* neutral V atom interacting with a neutral Bi atom in vacuum, lowest-energy state found, with respect to the isolated atoms: scalar-relativistic r2SCAN (remark: not checked against measurements; r2SCAN's free V atom has a configuration that isn't the lowest in CCSD(T); lacks spin-orbit coupling, which matters here) interaction energy (1.6 Å apart) 16.70 eV, interaction energy (1.8 Å apart) 6.335 eV, interaction energy (2 Å apart) 1.429 eV, interaction energy (2.2 Å apart) -0.815 eV, interaction energy (2.4 Å apart) -1.663 eV
* neutral Be atom interacting with a neutral S atom in vacuum, lowest-energy state found, with respect to the isolated atoms: scalar-relativistic CCSD(T) (remark: not checked against measurements) interaction energy (0.35 Å apart) 516.5 eV, interaction energy (0.4 Å apart) 370.2 eV, interaction energy (0.45 Å apart) 270.0 eV, interaction energy (0.5 Å apart) 200.6 eV, interaction energy (0.6 Å apart) 117.4 eV, interaction energy (0.7 Å apart) 74.20 eV
* an isolated pair of neutral He and Ir atoms, lowest electronic state found, relative to the separate atoms: scalar-relativistic PBE0 (remark: not checked against measurements) interaction energy (0.35 Å apart) 694.6 eV, interaction energy (0.4 Å apart) 489.6 eV, interaction energy (0.45 Å apart) 351.1 eV, interaction energy (0.5 Å apart) 255.6 eV
* neutral In atom interacting with a neutral Hg atom in vacuum, lowest-energy state found, with respect to the isolated atoms: scalar-relativistic MP2 (remark: not checked against measurements) interaction energy (0.9 Å apart) 519.2 eV, interaction energy (1 Å apart) 332.1 eV, interaction energy (1.1 Å apart) 216.5 eV, interaction energy (1.2 Å apart) 142.7 eV, interaction energy (1.3 Å apart) 93.12 eV, interaction energy (1.4 Å apart) 60.95 eV
* neutral O atom interacting with a neutral Mg atom in vacuum, lowest-energy state found, with respect to the isolated atoms: scalar-relativistic r2SCAN (remark: not checked against measurements) interaction energy (0.07 Å apart) 12393.9 eV, interaction energy (0.1 Å apart) 7348.1 eV, interaction energy (0.125 Å apart) 5156.7 eV, interaction energy (0.15 Å apart) 3806.2 eV, interaction energy (0.2 Å apart) 2302.8 eV, interaction energy (0.25 Å apart) 1507.8 eV
* neutral V atom interacting with a neutral Pd atom in vacuum, lowest-energy state found, with respect to the isolated atoms: scalar-relativistic PBE0 (remark: not checked against measurements) interaction energy (0.6 Å apart) 986.5 eV, interaction energy (0.7 Å apart) 544.8 eV, interaction energy (0.8 Å apart) 311.3 eV, interaction energy (0.9 Å apart) 185.0 eV, interaction energy (1 Å apart) 112.8 eV, interaction energy (1.1 Å apart) 68.90 eV
* an isolated pair of neutral Cr and Ta atoms, lowest electronic state found, relative to the separate atoms: scalar-relativistic CCSD(T) (remark: not checked against measurements) interaction energy (0.4 Å apart) 4376.5 eV, interaction energy (0.45 Å apart) 3037.9 eV, interaction energy (0.5 Å apart) 2165.0 eV, interaction energy (0.6 Å apart) 1167.8 eV, interaction energy (0.7 Å apart) 648.0 eV, interaction energy (0.8 Å apart) 361.1 eV
* an isolated pair of neutral He and As atoms, lowest electronic state found, relative to the separate atoms: scalar-relativistic MP2 (remark: not checked against measurements) interaction energy (0.07 Å apart) 8024.1 eV, interaction energy (0.1 Å apart) 4704.6 eV, interaction energy (0.125 Å apart) 3282.9 eV, interaction energy (0.15 Å apart) 2391.3 eV, interaction energy (0.2 Å apart) 1368.5 eV, interaction energy (0.25 Å apart) 843.3 eV
* neutral S atom interacting with a neutral Ru atom in vacuum, lowest-energy state found, with respect to the isolated atoms: scalar-relativistic Hartree-Fock (remark: not checked against measurements) interaction energy (0.25 Å apart) 7646.4 eV, interaction energy (0.3 Å apart) 5047.2 eV, interaction energy (0.35 Å apart) 3520.4 eV, interaction energy (0.4 Å apart) 2474.5 eV, interaction energy (0.45 Å apart) 1764.3 eV, interaction energy (0.5 Å apart) 1294.0 eV
* neutral Au atom interacting with a neutral Bi atom in vacuum, lowest-energy state found, with respect to the isolated atoms: scalar-relativistic MP2 (remark: not checked against measurements; lacks spin-orbit coupling, which matters here) interaction energy (1.2 Å apart) 172.4 eV, interaction energy (1.3 Å apart) 112.3 eV, interaction energy (1.4 Å apart) 72.01 eV, interaction energy (1.5 Å apart) 45.58 eV, interaction energy (1.6 Å apart) 28.35 eV, interaction energy (1.8 Å apart) 9.798 eV
* an isolated pair of neutral Ar and Br atoms, lowest electronic state found, relative to the separate atoms: scalar-relativistic ωB97M-V (remark: not checked against measurements) interaction energy (0.5 Å apart) 1215.7 eV, interaction energy (0.6 Å apart) 683.0 eV, interaction energy (0.7 Å apart) 421.6 eV, interaction energy (0.8 Å apart) 276.7 eV, interaction energy (0.9 Å apart) 186.1 eV, interaction energy (1 Å apart) 125.3 eV
* neutral Zn atom interacting with a neutral Te atom in vacuum, lowest-energy state found, with respect to the isolated atoms: scalar-relativistic MP2 (remark: not checked against measurements) interaction energy (0.7 Å apart) 738.7 eV, interaction energy (0.8 Å apart) 450.1 eV, interaction energy (0.9 Å apart) 272.6 eV, interaction energy (1 Å apart) 165.5 eV, interaction energy (1.1 Å apart) 102.0 eV, interaction energy (1.2 Å apart) 63.90 eV